Formula & Symmetry & Case & Functional & Polycrystalline shear modulus in the Voigt-Reuss-Hill approximation [GPa] & VRH-averaged elastic modulus E [GPa] & Highest Gamma-point phonon wavenumber of the calculated cell [cm⁻¹] & ΔE vs. R3 order [meV/atom] & Polycrystalline Poisson's ratio ν (Hill average) & Polycrystalline longitudinal elastic wave velocity vl [km/s] \\
\hline
Zr6O3N & R32, No. 155 & R32 ordered phase, 50% dissimilar pairs & SevenNet-l3i5 (machine-learned potential) & 63.36 & 172.5 & 493.9 & 13.30 & 0.361 & 6.465 \\